{"formula": "Mg2CuAg3", "sg": "R-3m", "xc": "EAM (force field)", "Debye temperature from elastic constants [K]": 261.8}
{"formula": "GaN", "case": "substitutional W on the Ga site (WGa), +0.75% biaxial strain in the (0001) plane, 1/18 doping", "xc": "DFT (PBE)", "substitution energy [eV]": 4.07}
{"formula": "NaCl-type ScSb", "case": "(001) surface plane, film thickness 11.8 Å", "xc": "WC", "remark": "doubtful: it includes the strain energy of another functional's geometry", "surface energy [J m-2]": 0.66}
{"formula": "Mg2Sn", "sg": "P-62m", "case": "(10-10) surface plane, film thickness 14.6 Å", "xc": "DFT-LDA", "surface energy [J m-2]": 0.65}
{"formula": "vacancy-ordered double perovskite Rb2PdCl6", "sg": "Fm-3m", "xc": "DFT-LDA", "enthalpy of formation [eV per atom]": -1.52}
{"formula": "Ba2CuO2Cl", "sg": "R-3m", "case": "neutral vacant Cl site (VCl), simulation box of 24 atoms", "xc": "PBE+D3", "total magnetic moment per cell [μB]": 1, "highest spin moment of any atom [μB]": 0.013}
{"formula": "GaAl2Sb3", "sg": "Imm2", "case": "(010) surface, 6.6 Å film", "xc": "DFT (PBE)", "surface energy [J m-2]": 0.59}
{"formula": "ordered Na0.75Li0.25S", "sg": "P-6m2", "xc": "vdW-DF", "me* [mₑ]": 0.49}
{"formula": "W6C5", "sg": "C2/m", "xc": "DFT (PBEsol)", "shortest interatomic contact [Å]": 2.120}
{"formula": "Bi2GaSbTe6", "sg": "Cm", "xc": "DFT (PBEsol)", "enthalpy of formation [eV per atom]": 0.00}
{"formula": "K", "case": "film, in (001) orientation,, thickness ~8 Å, Pb replacing the outermost K atoms", "xc": "DFT (PBEsol)", "remark": "doubtful", "DOS within ~0.2 eV of EF [states/eV per atom]": 1.350}
{"formula": "WMoSe3Te", "sg": "P3m1", "case": "substitutional Nb on the W site (NbW), 1 of 4 replaced", "xc": "MACE-MPA-0+D3(BJ) (machine-learned potential)", "substitution energy [eV]": -0.86}
{"formula": "RuNi", "sg": "R-3m", "case": "(10-10) surface plane, film thickness 3.7 Å", "xc": "r2SCAN meta-GGA", "remark": "doubtful: it includes the strain energy of another functional's geometry", "surface energy [J m-2]": 2.79}
{"formula": "Ta2NbIr", "sg": "Fm-3m", "xc": "r2SCAN meta-GGA", "lattice parameter along the a axis [Å]": 6.440}
{"formula": "LiAuS", "sg": "Fddd", "case": "neutral vacant Li site (VLi), 24-site supercell, all Δμ = 0 relative to the elemental phases", "xc": "DFT (PBE)", "ΔEf [eV]": 2.65}
{"formula": "TeMoO6", "sg": "P4mm", "xc": "LAK", "remark": "doubtful: it includes the strain energy of another functional's geometry", "enthalpy of formation [eV per atom]": -1.55}
{"formula": "Zn2SiGeN4", "sg": "Pc", "xc": "PET-MAD-S 1.6 (machine-learned potential)", "enthalpy of formation [eV per atom]": -0.68}
{"formula": "ZrTiSe2Te2", "sg": "P2/m", "case": "neutral Zr on the Ti site (ZrTi), -0.8% biaxial epitaxial strain on (001) (ordered-phase indexing), 24-atom simulation cell", "xc": "PBE+D3(BJ)", "mean radial shift ⟨Δr⟩ of the defect's first neighbours (negative if inward) [Å]": 0.093, "maximum displacement of a host atom from its unrelaxed position [Å]": 0.098}
{"formula": "Na4Li2ZnGa2", "sg": "Cm", "xc": "DFT (PBEsol)", "mean interatomic distance between sodium and its 10 nearest neighbouring atoms [Å]": 3.241, "mean interatomic distance between lithium and its 10 nearest neighbouring atoms [Å]": 3.207}
{"formula": "TaNbN", "sg": "P3m1", "xc": "SevenNet-0 (machine-learned potential)", "G_VRH [GPa]": 78.75, "aggregate Young's modulus Y (VRH) [GPa]": 214.3, "elastic stiffness coefficient c11 [GPa]": 360.0, "elastic stiffness coefficient c12 [GPa]": 189.5, "elastic stiffness coefficient c13 [GPa]": 197.9, "elastic stiffness coefficient c33 [GPa]": 432.4}
{"formula": "ordered Mg0.5Zn0.5O", "sg": "P3m1", "case": "substitutional Ga on the Zn site (GaZn), 1 of 9 replaced", "xc": "DFT (PBE)", "lattice parameter along the a axis [Å]": 3.306, "c-axis length [Å]": 5.228, "mean dopant-site bond length (CN = 4) [Å]": 1.913, "relative variation of the volume per atom [%]": 0.780}
{"formula": "Nb4CN2", "sg": "I-4m2", "xc": "DFT (PBEsol)", "lowest zone-centre optic mode frequency (negative when imaginary) [cm⁻¹]": 149.9}
{"formula": "LaFeSi", "sg": "P4/nmm", "case": "neutral C interstitial, 24-atom cell", "xc": "DFT (PBE)", "maximum displacement of a host atom from its unrelaxed position [Å]": 0.229}
{"formula": "SnGe4STe4", "sg": "Cm", "case": "neutral vacant Te site (VTe) (site 1 of 4), 30-site supercell, all Δμ = 0 relative to the elemental phases", "xc": "rev-vdW-DF2", "remark": "doubtful: it includes the strain energy of another functional's geometry", "ΔEf [eV]": 2.14}